Computed values

SrPdCu2Ga4 (space group R-3m) / r2SCAN meta-GGA / imaginary dielectric function ε2 (interband only) at 0.5 eV: 45 / imaginary dielectric function ε2 (interband only) at 0.75 eV: 28 / imaginary dielectric function ε2 (interband only) at 1 eV: 24 / imaginary dielectric function ε2 (interband only) at 1.25 eV: 24 / imaginary dielectric function ε2 (interband only) at 1.5 eV: 15 / imaginary dielectric function ε2 (interband only) at 2 eV: 12
V2RuCsO8 (space group C2/m) / r²SCAN shifted to the HSE06 gap / zero-frequency electronic refractive index: 2.16 / optical dielectric constant: 4.66 / index of refraction at 589 nm: 2.42 / zero-frequency electronic birefringence Δn(0): 0.150 / birefringence at a wavelength of 589 nm: 0.442 / direct-transition absorption onset at α = 1 × 10⁴ cm⁻¹: 2.22 eV